First-principles data

Q: What does r²SCAN give for ScGe (space group P-62m)?
A: The enthalpy of formation is -0.83 eV atom⁻¹.

Task: estimate the HSE06 result for Ag₁₁Cu₄Ta₄SbTe₂₀ (space group P4̄).
Answer: calculated energy band gap 0.00 eV

Q: What does r²SCAN+rVV10 give for the BaSn₂TeSe₂(011̄3) surface (space group P3̄m1)?
A: The surface energy per unit area is 0.33 J m⁻².

Q: What does r²SCAN give for RbAgGeF₆ (space group F4̄3m)?
A: The self-trapping energy EST of a hole is 1.25 eV and the self-trapped hole level depth is 2.64 eV.

Task: estimate the r²SCAN+U result for IrMoO₄ (space group P2/c).
Answer: enthalpy of formation -1.47 eV atom⁻¹

Task: estimate the r²SCAN result for SrCa₂O₃ (space group Immm).
Answer: shear modulus G 72 GPa and Young's modulus of elasticity 176 GPa

Q: What does QSGW with the vertex give for CsRb(SH)(SeH) (space group P2₁/m)?
A: The Eg (QSGW with vertex corrections) is 5.65 eV and the smallest direct gap in vertex-corrected quasiparticle self-consistent GW is 5.65 eV.

Q: What does r²SCAN give for the Be₃ZnGa₄As₄Te₄(010) surface (space group P222₁)?
A: The surface energy per unit area is 0.65 J m⁻².

Q: What does r²SCAN+U give for BaAg₂₃ZnNi₇F₄₈ (space group P1̄)?
A: The shear modulus G is 15 GPa and the Young's modulus of elasticity is 41 GPa.

Q: What does r²SCAN+U give for Mg₆VO₈ (space group I4/mmm)?
A: The enthalpy of formation is -2.92 eV atom⁻¹.

Q: What does r²SCAN give for the NaTh₂S₃(0001) surface (space group R3̄m)?
A: The surface energy per unit area is 0.57 J m⁻².

Task: estimate the r²SCAN result for DyRuSi2 (space group Cmcm).
Answer: density 7.58 g cm⁻³, formation energy ΔEcp relative to the most competing phases 40 meV/atom and electronic DOS g(EF) 0.39 per eV per atom

Experimentally, TeO2 (P41212) has a shear modulus of 19 GPa (paratellurite, 298 K, isotropic average) and a Young's modulus of 45 GPa.
Task: estimate the r²SCAN result for α-TeO₂.
Answer: shear modulus G 20 GPa and Young's modulus of elasticity 52 GPa

Q: What does r²SCAN give for the Ti₂C(0001) surface (space group P3̄m1)?
A: The electron work function is 4.72 eV.

Task: estimate the r²SCAN result for perovskite GdGaO₃.
Answer: enthalpy of formation -2.94 eV atom⁻¹

Q: What does r²SCAN give for LiCu₃AlSbO₆ (space group C2)?
A: The atomic volume is 11.0 A^3/atom.

Q: What does r²SCAN give for Fe₂MoSi (space group Fm3̄m)?
A: The net spin moment is 0.00 μB per atom.

Task: estimate the r²SCANh result for BaAuSb (space group F-43m).
Answer: enthalpy of formation -0.83 eV atom⁻¹

Q: What does r²SCAN+U give for Mn₂ScSbO₆ (space group C2/c)?
A: The net spin moment is 0.00 μB per atom.

Task: estimate the r²SCAN result for the Cd₂Zn₄(NH₂)₃F₉(001) surface (space group Cmc2₁) (remark: may be polar).
Answer: surface energy per unit area 0.54 J m⁻²

Q: What does PBEsol give for the Hf₄CuAu₃(120) surface (space group Pmm2)?
A: The surface energy per unit area is 1.85 J m⁻².

Q: What does HSE06 give for OsIrSiP₇ (space group Pc)?
A: The bulk modulus calculated with the HSE06 hybrid functional is 176 GPa, the G_HSE06 is 120 GPa and the Young's modulus E from the HSE06 hybrid functional is 294 GPa.

Q: What does HSE06 give for Rb3YF6 (space group Ia-3)?
A: The calculated Eg^dir is 7.81 eV.

Q: What does r²SCAN give for CsPd4TeSe (space group Amm2)?
A: The bulk modulus B is 41 GPa.

Task: estimate the r²SCAN result for Cu2Ni2Mo3O12 (space group Pnma).
Answer: calculated energy band gap 0.30 eV

Task: estimate the r²SCAN result for Sc₃B₃NH (space group R3̄m).
Answer: mean specific surface energy of the Wulff polyhedron 1.16 J m⁻², area fraction of the dominant facet family in the Wulff shape 63 %, flatness of the Wulff polyhedron 3.77, elongation of the Wulff polyhedron 1, sphericity of the equilibrium crystal shape 0.69 and 5 nm particle formation energy -1.049 eV atom⁻¹

Task: estimate the r²SCAN+D4 result for Y₂Cu₂O₂(OH)SeS (space group R3̄m).
Answer: shear modulus G 36 GPa and Young's modulus of elasticity 95 GPa

Q: What does r²SCAN give for the (001) surface of Ti2TcAl (space group P4/mmm)?
A: The surface energy per unit area is 1.90 J m⁻².

Task: estimate the G0W0 with spin-orbit coupling result for Cs₂Cd₂O₃ (space group P2₁/m).
Answer: calculated energy band gap 2.59 eV

Q: What does r²SCAN give for the MgRuB₂(011) surface (space group Pnma)?
A: The surface energy per unit area is 1.99 J m⁻².

Task: estimate the r²SCAN result for the ScAuGe(101̄2) surface (space group P6₃mc).
Answer: surface energy per unit area 1.26 J m⁻²

Q: What does r²SCAN give for the GeNb₄S₄(110) surface (space group I4/mcm)?
A: The surface energy per unit area is 0.01 J m⁻².